First-principles data

Compound & System & Method & Remark & Gibbs energy of the product complex relative to the separated reactants (25 °C) [kJ/mol] \\
\hline
wet-etch reaction in which aqueous NH$_2$O⁻ breaks the Si-Si bond of silicon modeled as a Si(SiH$_3$)(OH)$_2$-SiH$_3$ cluster & microsolvated by 3 extra waters, 1 mol/L etchant, associative route & ωB97M-V/C-PCM//B3LYP-D4 & this method missed its lab check & -125.8 \\
aqueous cleavage of the Al-O bond of Al(OH)2(H2O)-OSi(OH)3 (a cluster model of a silicate of Al) by acetic acid & 3 additional explicit waters, etchant concentration 1 mol/L, via initial coordination of the entering group to the metal & ωB97M-V/C-PCM//B3LYP-D4 & this method missed its lab check; includes the metal's uptake of water; the metal may hold too few waters; forms with a further bridge, which can be much lower, were left out & 6.4 \\
two-HF pathway for Si–N cleavage of the silicon nitride model cluster SiF$_3$-NHSiH$_3$ in water & extra explicit H2O: 3, etchant: 1 mol/L, preassociated, mechanism: associative & ωB97M-V/SMD//B3LYP-D4 & this method missed its lab check & -74.3 \\
wet-etch step in which aqueous HF$_2$⁻ and NH$_4$⁺ together break the W-O bond of the WO$_3$ model WO$_2$(OH)-OWO$_2$OH & pathway with the new ligand coordinating to the metal first, 3 additional explicit waters, preformed etchant complex at 1 mol/L & ωB97M-V/SMD//B3LYP-D4 & this method missed its lab check; includes the metal's uptake of water; the metal may hold too few waters; forms with a further bridge, which can be much lower, were left out & -25.2 \\
reaction of SiF$_3$-OPO(OH)$_2$ (phosphosilicate glass model cluster) with HF$_2$⁻ in water to break the Si–O bond & microsolvated by 3 extra waters, 1 mol/L etchant, associative route & ωB97M-V/SMD//B3LYP-D4 & this method missed its lab check & -106.7 \\
Si–O bond cleavage in SiF$_3$-OSiH$_3$ (a cluster model of SiO$_2$) by H$_3$PO$_4$ in aqueous solution & microsolvated by 3 extra waters, 1 mol/L etchant, associative route & r2SCAN-D4/SMD//B3LYP-D4 & this method missed its lab check & 21.6 \\
H$_3$O⁺-assisted cleavage of the Si–O bond by HF in water for the Si(OSiH$_3$)F$_2$-OSiH$_3$ cluster model of SiO$_2$ & extra explicit H2O: 3, etchant: 1 mol/L, preassociated, mechanism: associative & ωB97M-V/C-PCM//B3LYP-D4 & this method missed its lab check & 34.9 \\
aqueous reaction of the HF$_2$⁻ anion with Zn(OH)(H$_2$O)$_2$-OGa(OH)$_2$(H$_2$O) (a model cluster for oxides of In, Ga, Zn or Sn, including IGZO and ITO) that breaks the Zn-O bond & 3 additional explicit waters, etchant concentration 1 mol/L, via initial coordination of the entering group to the metal & r2SCAN-D4/SMD//B3LYP-D4 & this method missed its lab check; includes the metal's uptake of water; the metal may hold too few waters; forms with a further bridge, which can be much lower, were left out & -23.4 \\
the aqueous cleavage of the Hf-O bond of HfF3-OSi(OH)3 (a cluster model of a silicate of Hf) by HF2⁻ & 3 further explicit waters, etchant at 1 mol/L, a path on which the metal first binds the new group & ωB97M-V/C-PCM//B3LYP-D4 & this method missed its lab check; includes the metal's uptake of water; the metal may hold too few waters; forms with a further bridge, which can be much lower, were left out & -181.2 \\
aqueous-phase reaction Si(GeH$_3$)$_2$(OH)-SiH$_3$ + OH⁻ (Si–Si cleavage, SiGe cluster model) & microsolvated by 3 extra waters, 1 mol/L etchant, associative route & ωB97M-V/C-PCM//B3LYP-D4 & this method missed its lab check & -106.2 \\
aqueous-phase reaction of Si(OH)F$_2$-OH with HF and H$_3$O⁺ that breaks the Si–O bond & extra explicit H2O: 3, etchant: 1 mol/L, preassociated, mechanism: associative & r2SCAN-D4/SMD//B3LYP-D4 & this method missed its lab check & 17.4 \\
Si-Si dimer bond cleavage by aqueous OH⁻ at SiF-Si in the H-terminated nine-atom Si(100) cage cluster model of silicon & microsolvated by 3 extra waters, 1 mol/L etchant, associative route & ωB97M-V/C-PCM//B3LYP-D4 & this method missed its lab check & -113.3 \\
aqueous Si-N bond rupture in the Si(OSiH$_3$)$_2$(NH$_2$)-NHSiH$_3$ cluster model of Si oxynitride with H$_3$PO$_4$ as the etching species & microsolvated by 3 extra waters, 1 mol/L etchant, associative route & r2SCAN-D4/SMD//B3LYP-D4 & this method missed its lab check & -37.4 \\
aqueous oxidation of the Si-Si bond of Si(GeH3)(SiH3)(OH)-SiH3 (a cluster model of SiGe) by peracetic acid & stepwise oxidation mechanism, 3 additional explicit waters, etchant concentration 1 mol/L & ωB97M-V/SMD//B3LYP-D4 & this method missed its lab check & -504.5 \\
Si–N bond cleavage in Si(NH$_2$)$_3$-NHBH$_2$ (a cluster model of SiBN) by HF in aqueous solution & microsolvated by 3 extra waters, 1 mol/L etchant, associative route & r2SCAN-D4/SMD//B3LYP-D4 & this method missed its lab check & -99.2 \\
the aqueous cleavage of the Si-Si bond of Si(OH)3-SiH2OH (a cluster model of silicon) by HF & 3 further explicit waters, etchant at 1 mol/L, associative path & ωB97M-V/SMD//B3LYP-D4 & this method missed its lab check & -131.2 \\
acidic hydrolysis of PH(O)(OCH$_2$CH$_3$)-OCH$_2$CH$_3$ at the P-O bond by H$_3$O⁺ in aqueous solution & microsolvated by 3 extra waters, 1 mol/L etchant, associative route & ωB97M-V/SMD//B3LYP-D4 & this method missed its lab check; a structure keeps a stray imaginary mode; probably too high, as the hydronium must stay beside the bond & 16.7 \\
the aqueous cleavage of the Si-Si bond of Si(OSiH3)2(SiH3)-SiH3 (a cluster model of silicon under its native oxide) by HF2⁻ & 3 further explicit waters, etchant at 1 mol/L, associative path & ωB97M-V/C-PCM//B3LYP-D4 & this method missed its lab check & -117.8 \\
wet-etch step in which aqueous HF$_2$⁻ breaks the Ge-O bond of the GeO$_2$ cluster model Ge(OH)$_3$-OGeH$_3$ & microsolvated by 3 extra waters, 1 mol/L etchant, associative route & ωB97M-V/C-PCM//B3LYP-D4 & this method missed its lab check & -5.4 \\
attack of aqueous F⁻, accompanied by NH$_4$⁺, that breaks the Si–Si bond of the Si cluster model SiH(SiH$_3$)$_2$-SiH$_3$ & extra explicit H2O: 3, etchant: 1 mol/L, preassociated, mechanism: associative & ωB97M-V/C-PCM//B3LYP-D4 & this method missed its lab check & -17.9 \\
the aqueous cleavage of the Si-O bond of SiF3-OPO(OH)2 (a cluster model of phosphosilicate glass) by water (helped by H3PO4) & 3 further explicit waters, etchant at 1 mol/L, associative path & LC-ωPBE-D3(BJ)/SMD//B3LYP-D4 & this method missed its lab check & -30.4 \\
the aqueous cleavage of the Si-O bond of Si(NH2)(OH)2-OSiH3 (a cluster model of silicon oxynitride) by HF2⁻ & 3 further explicit waters, etchant at 1 mol/L, associative path & r2SCAN-D4/SMD//B3LYP-D4 & this method missed its lab check & -25.1 \\
Si-Si scission by F⁻(aq) (Si model cluster: SiH$_2$F-SiH$_3$) & microsolvated by 3 extra waters, 1 mol/L etchant, associative route & DLPNO-CCSD(T)/CBS//B3LYP-D4 plus ωB97M-V/SMD solvation & this method missed its lab check & -100.7 \\
wet-etch step in which aqueous HF$_2$⁻ breaks the Si-N bond of the SiBN cluster model Si(NH$_2$)$_3$-NHBH$_2$ & microsolvated by 3 extra waters, 1 mol/L etchant, associative route & PBE0-D3(BJ)/SMD//B3LYP-D4 & this method missed its lab check & -46.8 \\
acidic hydrolysis of Si(OH)F$_2$-OH at the Si-O bond by H$_3$O⁺ in aqueous solution & microsolvated by 3 extra waters, 1 mol/L etchant, associative route & ωB97M-V/C-PCM//B3LYP-D4 & this method missed its lab check; probably too high, as the hydronium must stay beside the bond & 39.9 \\
Si–Si cleavage step in silicon wet etching by aqueous OH⁻ with N(CH$_3$)$_4$⁺ (cluster model Si(OH)$_3$-SiH$_3$) & extra explicit H2O: 3, etchant: 1 mol/L, preassociated, mechanism: associative & LC-ωPBE-D3(BJ)/SMD//B3LYP-D4 & this method missed its lab check & -115.9 \\
the aqueous cleavage of the Si-O bond of Si(OH)3-OAl(OH)2(H2O) (a cluster model of a silicate of Al) by water & 3 further explicit waters, in pure water, associative path & PBE0-D3(BJ)/SMD//B3LYP-D4 & this method missed its lab check; includes the metal's uptake of water; the metal may hold too few waters; forms with a further bridge, which can be much lower, were left out & 0.6 \\
the aqueous cleavage of the Zr-N bond of Zr(OH)3-NH2 (a cluster model of the oxidised surface of a nitride of Zr) by H3PO4 & 3 further explicit waters, etchant at 1 mol/L, a path on which the metal first binds the new group & ωB97M-V/C-PCM//B3LYP-D4 & this method missed its lab check; includes the metal's uptake of water; the metal may hold too few waters & -195.9 \\
aqueous reaction in which a water molecule cleaves the B-O bond of B(OH)$_2$-OSi(OH)$_3$ (model cluster for borosilicate glass) & 3 additional explicit water molecules, pure water, associative mechanism & r2SCAN-D4/SMD//B3LYP-D4 & this method missed its lab check & 6.8 \\
aqueous cleavage of the Si-N bond of SiH(NH2)2-NHSiH3 (a cluster model of hydrogen-rich nitride or polysilazane) by F⁻ & microsolvated by 3 extra waters, 1 mol/L etchant, associative route & DLPNO-CCSD(T)/CBS//B3LYP-D4 plus ωB97M-V/SMD solvation & this method missed its lab check & 6.2 \\
breaking of the Si-Ge bond in a cluster model of SiGe, Si(GeH$_3$)(OH)$_2$-GeH$_3$, on reaction with F⁻ in the aqueous phase & microsolvated by 3 extra waters, 1 mol/L etchant, associative route & PBE0-D3(BJ)/SMD//B3LYP-D4 & this method missed its lab check & -57.6 \\
acid hydrolysis of the Si–N bond in the SiCN cluster model Si(CH$_3$)$_2$(NH$_2$)-NHSiH$_3$ by aqueous H$_3$O⁺ & microsolvated by 3 extra waters, 1 mol/L etchant, associative route & ωB97M-V/C-PCM//B3LYP-D4 & this method missed its lab check & -62.9 \\